Simulation summary

Task: estimate the Boltzmann equation in r²SCAN, with Zn's mass set to 28.1 result for ZnSc2O4 spinel (temperature: 300, grain: 20, mass of: Zn, mass: 28.1).
Answer: mean lattice thermal conductivity in grains of 20 nm at 300 K by the Boltzmann equation in r2SCAN, with one element's mass changed 4.98 W/(m K)

Q: What does r2SCAN meta-GGA give for TlY5Te5 (C2/m)?
A: The energy of formation is -1.46 eV/atom.

Task: estimate the r²SCAN+rVV10 result for ordered Hf0.5Zr0.5S3 (Pm).
Answer: bulk modulus 44 GPa

Task: estimate the HSE06 hybrid DFT result for AuGeAs (C2).
Answer: complexity factor of the electrons in HSE06 3.4, electron mass in HSE06, in the lightest direction 0.10 mₑ, electron mass in HSE06, in the heaviest direction 0.39 mₑ, least vertical distance from the electrons' band to the next, near its edge, in HSE06 0.46 eV, assured complexity factor of the electrons in HSE06 3.4 and assured density-of-states mass of the electrons in HSE06 0.34 mₑ